Calculated properties

| Formula | System | Method | Remark | Initial-state O 1s binding energy relative to the average for oxygen in the defect-free film [eV] | O 1s binding energy shift in the initial-state approximation, relative to the same atom without the defect [eV] |
|---|---|---|---|---|---|
| non-crystalline InGaZnO4 | O atom (neighbours Ga at 1.84 Å (which has 4 O), Zn at 1.91 Å (4 O), Zn at 1.91 Å (4 O); 3.47 Å from the defect) at an O vacancy holding one H (charge -1; as H on metal; the missing O was bonded to 2 Ga and 1 Zn; nearest metals In at 2.0 Å, In at 2.1 Å, In at 2.4 Å, Ga at 2.8 Å and Ga at 3.5 Å) | r2SCAN meta-GGA | not checked against measurements; a learned potential made the glass; it may ionize in a larger cell; metals trap two of the electrons, and in HSE06 such forms are almost never as stable as charge +1; without the cell's charged background, about 0.2 eV higher per unit of positive charge; with the core hole its sign may differ | -0.49 | -0.95 |